First-principles data

- iron at the Σ9 (114)[1-10] symmetric tilt grain boundary in bcc molybdenum, one solute atom per 0.84 nm²: RPBE (remark: the same calculation in r2SCAN missed its lab check) segregation energy from a substitutional site in bulk Mo (negative if bound) (most stable site) -0.92 eV